At the r²SCAN level, YZnGa3 (C2) shows a Ga 4p PDOS per atom integrated over occupied states of 2.5 and a Ga 4p-band center vs. EF (occupied states) of -4.10 eV.
At the r²SCAN level, Y2IrGeSi (C2/m) shows an Y 4d PDOS per atom integrated over occupied states of 2.1, an Y 4d-band center vs. EF (occupied states) of -2.48 eV, an Ir 5d PDOS per atom integrated over occupied states of 8.1, an Ir 5d-band center vs. EF (occupied states) of -3.35 eV, a Ge 4s PDOS per atom integrated over occupied states of 1.3 and a Ge 4s-band center vs. EF (occupied states) of -8.88 eV.
At the r²SCAN level, ordered Ti3In0.5Al0.5 (P-6m2) shows a Ti 3d PDOS per atom integrated over occupied states of 2.9, a Ti 3d-band center vs. EF (occupied states) of -1.16 eV, an In 5s PDOS per atom integrated over occupied states of 1.2, an In 5s-band center vs. EF (occupied states) of -6.39 eV, an In 5p PDOS per atom integrated over occupied states of 2.7 and an In 5p-band center vs. EF (occupied states) of -2.48 eV.
At the r²SCAN level, Zr2Ir2Al (Immm) shows a Zr 4d PDOS per atom integrated over occupied states of 2.9, a Zr 4d-band center vs. EF (occupied states) of -2.60 eV, an Ir 5d PDOS per atom integrated over occupied states of 8.0, an Ir 5d-band center vs. EF (occupied states) of -3.27 eV, an Al 3p PDOS per atom integrated over occupied states of 2.3 and an Al 3p-band center vs. EF (occupied states) of -3.54 eV.
At the r²SCAN level, MgIr2Ga (Fm-3m) shows an Ir 5d PDOS per atom integrated over occupied states of 8.3, an Ir 5d-band center vs. EF (occupied states) of -2.49 eV, a Ga 4s PDOS per atom integrated over occupied states of 1.2, a Ga 4s-band center vs. EF (occupied states) of -7.60 eV, a Ga 4p PDOS per atom integrated over occupied states of 2.5 and a Ga 4p-band center vs. EF (occupied states) of -4.14 eV.
At the r²SCAN+rVV10 level, Tl5GaCl8 (F-43m) shows a Tl 6s PDOS per atom integrated over occupied states of 1.9, a band center ε_6s − E_VBM of occupied Tl states of -3.06 eV, a Tl 6p PDOS per atom integrated over occupied states of 0.8, a Ga 4s PDOS per atom integrated over occupied states of 0.8, a band center ε_4s − E_VBM of occupied Ga states of -8.89 eV and a Ga 4p PDOS per atom integrated over occupied states of 1.5.
According to r²SCAN+rVV10, C18H10CrN2O6 (P-1) has a C 2p PDOS per atom integrated over occupied states of 2.5, a band center ε_2p − E_VBM of occupied C states of -5.30 eV, an O 2p PDOS per atom integrated over occupied states of 4.4 and a band center ε_2p − E_VBM of occupied O states of -5.99 eV.
At the r²SCAN+U level, Na2Pu2O7 (P21/m) shows a Pu 6d PDOS per atom integrated over occupied states of 1.5, a band center ε_6d − E_VBM of occupied Pu states of -3.81 eV, a Pu 5f PDOS per atom integrated over occupied states of 4.8, a band center ε_5f − E_VBM of occupied Pu states of -1.74 eV, an O 2p PDOS per atom integrated over occupied states of 4.5 and a band center ε_2p − E_VBM of occupied O states of -2.83 eV.
According to r²SCAN, Ba2(BO3)I (P-3m1) has a Ba 5p PDOS per atom integrated over occupied states of 5.9, a band center ε_5p − E_VBM of occupied Ba states of -11.18 eV, a B 2p PDOS per atom integrated over occupied states of 1.0, a band center ε_2p − E_VBM of occupied B states of -3.85 eV, an O 2p PDOS per atom integrated over occupied states of 5.2 and a band center ε_2p − E_VBM of occupied O states of -2.26 eV.
According to r²SCAN, Y5NS4 (I4/mmm) has an Y 4d PDOS per atom integrated over occupied states of 1.9, an Y 4d-band center vs. EF (occupied states) of -3.56 eV, a N 2p PDOS per atom integrated over occupied states of 4.1, a N 2p-band center vs. EF (occupied states) of -3.66 eV, a S 3p PDOS per atom integrated over occupied states of 4.6 and a S 3p-band center vs. EF (occupied states) of -5.48 eV.
At the r²SCAN+U level, Ba2NpRuO6 (Fm-3m) shows a Ru 4d PDOS per atom integrated over occupied states of 5.9, a Ru 4d-band center vs. EF (occupied states) of -3.81 eV, an O 2p PDOS per atom integrated over occupied states of 4.9 and an O 2p-band center vs. EF (occupied states) of -4.24 eV.
At the r²SCAN level, CsBaB3O6 (P321) shows an O 2p PDOS per atom integrated over occupied states of 5.0 and a band center ε_2p − E_VBM of occupied O states of -2.78 eV.
At the r²SCAN level, Ti5CoSb2 (I4/mcm) shows a Sb 5p PDOS per atom integrated over occupied states of 3.8 and a Sb 5p-band center vs. EF (occupied states) of -3.83 eV.
According to r²SCAN, Rb5Hg19 (I4/m) has a Rb 4p PDOS per atom integrated over occupied states of 6.0, a Rb 4p-band center vs. EF (occupied states) of -12.64 eV, a Hg 5d PDOS per atom integrated over occupied states of 10 and a Hg 5d-band center vs. EF (occupied states) of -7.47 eV.
According to r²SCAN+U, TlAgPuCl5 (C2/c) has a Tl 6s PDOS per atom integrated over occupied states of 2.0, a band center ε_6s − E_VBM of occupied Tl states of -3.88 eV, a Tl 6p PDOS per atom integrated over occupied states of 0.6, an Ag 4d PDOS per atom integrated over occupied states of 9.9, a band center ε_4d − E_VBM of occupied Ag states of -2.10 eV and a Pu 6d PDOS per atom integrated over occupied states of 1.7.
According to r²SCAN+U, Sr3YMn2O8 (Amm2) has an Y 4d PDOS per atom integrated over occupied states of 1.2, an Y 4d-band center vs. EF (occupied states) of -3.96 eV, a Mn 3d PDOS per atom integrated over occupied states of 4.9, a Mn 3d-band center vs. EF (occupied states) of -4.83 eV, an O 2p PDOS per atom integrated over occupied states of 5.1 and an O 2p-band center vs. EF (occupied states) of -3.68 eV.
At the r²SCAN level, Na3InAs2 (P21/c) shows an In 5s PDOS per atom integrated over occupied states of 1.1, a band center ε_5s − E_VBM of occupied In states of -5.78 eV, an In 5p PDOS per atom integrated over occupied states of 1.9, an As 4s PDOS per atom integrated over occupied states of 1.7, a band center ε_4s − E_VBM of occupied As states of -9.91 eV and an As 4p PDOS per atom integrated over occupied states of 4.3.
According to r²SCAN, ordered RhIn0.8Ga0.2 (P4/mmm) has a Ga 4s PDOS per atom integrated over occupied states of 1.0, a Ga 4s-band center vs. EF (occupied states) of -7.82 eV, a Ga 4p PDOS per atom integrated over occupied states of 2.0 and a Ga 4p-band center vs. EF (occupied states) of -4.39 eV.
According to r²SCAN, SrLaAu2Ge2 (Imm2) has a Ge 4s PDOS per atom integrated over occupied states of 1.6, a Ge 4s-band center vs. EF (occupied states) of -8.36 eV, a Ge 4p PDOS per atom integrated over occupied states of 3.4 and a Ge 4p-band center vs. EF (occupied states) of -2.26 eV.
At the r²SCAN level, CaMg2Pd3 (P4/mmm) shows a Pd 4d PDOS per atom integrated over occupied states of 9.7 and a Pd 4d-band center vs. EF (occupied states) of -3.04 eV.
According to r²SCAN, PdAg5Au2 (Cm) has a Pd 4d PDOS per atom integrated over occupied states of 9.5, a Pd 4d-band center vs. EF (occupied states) of -2.11 eV, an Ag 4d PDOS per atom integrated over occupied states of 9.9, an Ag 4d-band center vs. EF (occupied states) of -4.60 eV, an Au 5d PDOS per atom integrated over occupied states of 9.8 and an Au 5d-band center vs. EF (occupied states) of -4.27 eV.
According to r²SCAN, Tl2PbTa2O7 (I4/mmm) has a Pb 6p PDOS per atom integrated over occupied states of 0.8, a band center ε_6p − E_VBM of occupied Pb states of -3.62 eV, a Ta 5d PDOS per atom integrated over occupied states of 2.3, a band center ε_5d − E_VBM of occupied Ta states of -4.22 eV, an O 2p PDOS per atom integrated over occupied states of 4.9 and a band center ε_2p − E_VBM of occupied O states of -2.68 eV.
At the r²SCAN level, La3Sc4Ga4 (Immm) shows a La 5d PDOS per atom integrated over occupied states of 2.2, a La 5d-band center vs. EF (occupied states) of -1.63 eV, a La 4f PDOS per atom integrated over occupied states of 0.1, a La 4f-band center vs. EF (occupied states) of -1.02 eV, a Sc 3d PDOS per atom integrated over occupied states of 1.7 and a Sc 3d-band center vs. EF (occupied states) of -1.24 eV.
According to r²SCAN, Cs2CeTe3O12 (R-3m) has a Te 5s PDOS per atom integrated over occupied states of 0.7, a band center ε_5s − E_VBM of occupied Te states of -9.59 eV, a Te 5p PDOS per atom integrated over occupied states of 1.2, a band center ε_5p − E_VBM of occupied Te states of -5.50 eV, an O 2p PDOS per atom integrated over occupied states of 5.0 and a band center ε_2p − E_VBM of occupied O states of -2.13 eV.